Calculated properties

Compound  Symmetry  System  Theory  Defect formation enthalpy ΔH_f [eV]
Al3 In3 N8 Y2  P4̄, #81  V_Al (q = 0) center (site 1 of 2), 32-atom simulation cell, with respect to the elemental phases  GGA-PBEsol  9.19